DFT results

HSE03 gives the (110) surface of Co3Ga2 (P4/mmm) (7.9 Å film) a calculated electronic band gap of 0.00 eV.
DFT (LDA) predicts that monoclinic CrVNb2 (C2) has a D(E) averaged from about 0.4 eV below to about 0.4 eV above EF of 1.119 states/eV per atom.
DFT (r2SCAN) gives monoclinic InPd (100) (C2/m) (17.7 Å film) a mean nearest-neighbour (NN) spacing of 2.720 Å, a distance between the top and bottom atomic planes of the slab of 17.14 Å and a minimum distance between any two atoms of 2.662 Å.
DFT-PBEsol gives the (10-10) surface of TiMnGaC (P63mc) (7.7 Å film) a surface energy γ of 2.66 J m-2.